Within rev-vdW-DF2, a neutral gold-on-calcium antisite (AuCa) in Ca₂AuCuP₂ (P-6m2, no. 187) (24-atom cell) (remark: doubtful: the average over energy may be far from the value at the Fermi level itself, and can even change the other way) is found to have an electronic density of states near the Fermi level (within about 0.4 eV) of 0.127 states/eV per atom.
A thin film exposing the (110) face of MoMn₂Al (about 8 Å thick) was studied in DFT (r2SCAN) (remark: doubtful), where its net spin moment equals 1.13 μ_B/atom.
CsKNa₂Se₂ (P2₁/m, no. 11) was studied in GW (G0W0@PBEsol), where its calculated bandgap equals 3.35 eV.
MgCd2Se2Te (Cmc21) was studied in PBEsol+D3 (remark: doubtful: it includes the strain energy of another functional's geometry), where its E_form equals -0.67 eV per atom.